Simulation summary

crystal & case & method & remark & result \\
\hline
near-interface O vacancy in the nitrided SiO$_{2}$/4H-SiC system on the polar (0001) and (000-1) faces & defect 5.5 Å deep in amorphous SiO$_{2}$ from interface no. 1, nitridated SiO$_{2}$ on the Si face of (0001) 4H-SiC, at a site bound to 2 Si & DFT-HSE06 & one site in one model; not converged with the cell's size; this method missed its lab check & U_eff (q = +1) -1.55 eV \\
an interstitial O2 molecule in amorphous In-Ga-Zn oxide (In:Ga:Zn = 3:1:2) & at a site beside a void where it rests at charge 0 as a triplet O2 molecule, with O bonded to Zn at 2.48 Å, and O bonded to In at 2.46 Å & DFT-r2SCAN & a learned potential made the glass; not checked against measurements, and a related check on crystals missed; one site in one model & effective electron correlation energy (U) 0.21 eV \\
a-InGaZnO$_{4}$ (cooled at 270 K/ps) with interstitial O & peroxide configuration when the defect charge is 0, one O coordinated by two Zn (1.94, 1.98 Å), the other by Zn (1.93 Å) and In (2.15 Å) & HSE06 (relaxed in HSE06) & a learned potential made the glass; not checked against measurements, and a related check on crystals missed; one site in one model & effective electron correlation energy (U) -0.08 eV \\
Si_db (back-bonded to three O) near the interface of a nitrided SiO$_{2}$ film on a Si(001) substrate & depth in a-SiO$_{2}$ = 5.9 Å, relative to interface 1 & DFT-r2SCAN & one site in one model; the same calculation in HSE06 missed its lab check & U_eff (q = 0) 1.73 eV \\
N-doped amorphous In-Zn-O (one N_O, In:Zn = 2:1) & at an O site with original bond lengths of 2.09, 2.22 and 2.25 Å (In–O) and 2.47 Å (Zn–O) & HISS & a learned potential made the glass; not checked against measurements, and a related check on crystals missed; a single hole may be bound too weakly; one site in one model; includes a lasting rearrangement of the glass & effective electron correlation energy (U) -1.88 eV \\
interstitial O in amorphous In-Zn-O with an In/Zn atomic ratio of 5/1 & peroxide dumbbell when relaxed at charge 0, O–In 2.26/2.33 Å at one end, O–Zn 2.06 Å and O–In 2.29/2.36 Å at the other & HSE06 (relaxed in HSE06) & a learned potential made the glass; not checked against measurements, and a related check on crystals missed; one site in one model & effective electron correlation energy (U) -0.67 eV \\
V_N near the interfaces of Si$_{3}$N$_{4}$ on polar-terminated Al$_{0.25}$Ga$_{0.75}$N & a-Si$_{3}$N$_{4}$/Al$_{0.25}$Ga$_{0.75}$N(000$\bar{1}$) N-face, interface 2, 5.3 Å into the a-Si$_{3}$N$_{4}$, site bonded to 3 Si & DFT-HSE06 & one site in one model; includes a wider rearrangement of the stack; not converged with the cell's size; this method missed its lab check & U_eff (q = +2) -0.37 eV \\
molecule of O$_{2}$ occupying an interstice in an amorphous oxide of In and Zn in the atomic ratio 1:3 & void-adjacent site where it sits as triplet O$_{2}$ in charge state 0, one O not bonded to any metal, the other bonded to Zn at 2.30 Å & HISS & a learned potential made the glass; not checked against measurements, and a related check on crystals missed; one site in one model & effective electron correlation energy (U) 0.15 eV \\
amorphous Ga$_{2}$O$_{3}$ containing an O_i defect & peroxo species when q = 0, r(O–Ga) = 1.97, 2.01 Å and, for the partner atom, r(O′–Ga) = 1.88, 2.12 Å & DFT-HSE06 & a learned potential made the glass; not checked against measurements, and a related check on crystals missed; a single hole may be bound too weakly; one site in one model & effective electron correlation energy (U) -1.05 eV \\
amorphous indium gallium zinc oxide (In:Ga:Zn = 1:3:6 in atomic ratio) with interstitial oxygen & at a site where it rests at charge 0 as a peroxide ion, with O bonded to Zn at 1.97 Å, In at 2.19 Å, and O bonded to Ga at 1.86 Å, Zn at 2.13 Å, Zn at 2.23 Å & DD-PBE0 & a learned potential made the glass; not checked against measurements, and a related check on crystals missed; a single hole may be bound too weakly; one site in one model; a lower form of another sort isn't counted & effective electron correlation energy (U) -1.09 eV \\
N-doped amorphous In-Ga-O (one N_O, In:Ga = 1:1) & substitution at O sites coordinated to 1 In and 2 Ga, mean of 7 sites & DFT-HSE06 & a learned potential made the glass; not checked against measurements, and a related check on crystals missed; a single hole may be bound too weakly & effective electron correlation energy (U) -0.26 eV \\
interstitial O in amorphous Ga-Zn oxide (Ga:Zn = 5:1) & at a site where it rests at charge 0 as a peroxide ion, with O bonded to Zn at 2.05 Å, Ga at 2.11 Å, Ga at 2.34 Å, and O bonded to Ga at 1.83 Å & HSE06 (relaxed in HSE06) & a learned potential made the glass; not checked against measurements, and a related check on crystals missed; one site in one model & effective electron correlation energy (U) -0.53 eV \\
SiO$_{2}$ on biaxially strained Si$_{0.75}$Ge$_{0.25}$(001) (in-plane lattice constant of Si) & Si dangling bond (backed by two Si and one Ge, a model of the Pb1 centre) near the interface, distance from interface 1 into the Si$_{0.75}$Ge$_{0.25}$: 1.0 Å & TASK & one site in one model; the same calculation in HSE06 failed its lab check on Si and SiC & U_eff (q = 0) 1.05 eV \\
interstitial O near the interface of amorphous Al2O3 on amorphous InGa3Zn2O8 & 0.9 Å into the amorphous InGa3Zn2O8 from interface 2, bonded to 1 Al + 1 In + 1 O at charge +2, bonded to 1 Ga + 1 In + 1 Zn at charge -2 & TASK & one site in one model; includes a wider rearrangement of the stack; the defect moves or rebonds away from this site; not converged with the cell's size; its depth differs with its charge; the same calculation in HSE06 missed its lab check & U_eff (q = 0) 0.69 eV; U_eff (q = -1) 0.02 eV \\
hole-induced peroxide defect in amorphous In$_{2}$O$_{3}$ (self-trapped holes, net charge +2) & on atoms within a few angstroms of one oxygen site at the valence band top, originally bonded to indium atoms at 2.09, 2.15 and 2.25 Å & DFT-r2SCAN & a learned potential made the glass; not checked against measurements, and a related check on crystals missed; a single hole may be bound too weakly; one site in one model; includes a lasting rearrangement of the glass & effective electron correlation energy (U) -0.28 eV \\
+2 charge state of the peroxide created when holes self-trap in amorphous 2:1:3 In-Ga-Zn oxide & mean of sites at the valence band edge & HSE06 (relaxed in HSE06) & a learned potential made the glass; not checked against measurements, and a related check on crystals missed & effective electron correlation energy (U) -0.59 eV \\